| compound | space group | system | theory | remark | result |
|---|---|---|---|---|---|
| rutile stannic oxide | - | chlorine atom occupying an oxygen lattice site, under -0.8% of biaxial strain in the (001) plane, 1 in 16 | LDA | doubtful: it includes the strain energy of another functional's geometry | energy of substitution 4.13 eV |
| MoSeTe₃W | P3m1 | neutral molybdenum vacancy, 24-atom cell | rev-vdW-DF2 | - | mean outward NN displacement Δr around the defect -0.051 Å; largest displacement of a host atom 0.129 Å |
| HfSnS4 | C2/m | - | LDA | - | electronic density of states near the Fermi level (within about 0.2 eV) 0.108 states/eV per atom |
| Ba₂Hf₂O₉SrTi | Cmmm | - | r²SCAN | doubtful | direction-averaged hole mass mh (harmonic mean) 1.496 mₑ |
| Janus PtSSe | P3m1 | - | LDA | doubtful | electronic density of states near the Fermi level (within about 0.2 eV) 0.175 states/eV per atom |
| beta-germanium(IV) nitride | P6₃/m | (0001) surface, 7.8 Å film | HSE06@PBE | - | ionisation energy 6.78 eV |
| BaO₉Sn₂Sr₂Ti | P-3m1 | - | GGA-PBE | - | ΔHf -2.51 eV/atom |
| CCr₂NNb₂ | P2₁/m | (010) surface, 9.1 Å film | GGA-PBEsol | doubtful | mean distance to the closest neighbouring atom 2.014 Å; height difference between the highest and lowest nuclei in the film 7.762 Å |